Simulation summary

Crystal  Symmetry  Theory  Result
Nb₅Cr₄Fe  P4/mmm  r2SCAN meta-GGA  imaginary part of the interband dielectric function at 3 eV 26; imaginary part of the interband dielectric function at 5 eV 17
Sc₂RuCu  P4/mmm  r2SCAN meta-GGA  imaginary part of the interband dielectric function at 0.5 eV 39; imaginary part of the interband dielectric function at 0.75 eV 27; imaginary part of the interband dielectric function at 1 eV 15; imaginary part of the interband dielectric function at 1.25 eV 17; imaginary part of the interband dielectric function at 1.5 eV 18; imaginary part of the interband dielectric function at 2 eV 16
Sc₂HfRh₃  Cmmm  r2SCAN meta-GGA  imaginary part of the interband dielectric function at 0.5 eV 53; imaginary part of the interband dielectric function at 0.75 eV 22; imaginary part of the interband dielectric function at 1 eV 15; imaginary part of the interband dielectric function at 1.25 eV 15; imaginary part of the interband dielectric function at 1.5 eV 14; imaginary part of the interband dielectric function at 2 eV 9.9
TiZnSn  Amm2  r2SCAN meta-GGA  imaginary part of the interband dielectric function at 0.5 eV 48; imaginary part of the interband dielectric function at 0.75 eV 36; imaginary part of the interband dielectric function at 1 eV 32; imaginary part of the interband dielectric function at 1.25 eV 30; imaginary part of the interband dielectric function at 1.5 eV 26; imaginary part of the interband dielectric function at 2 eV 23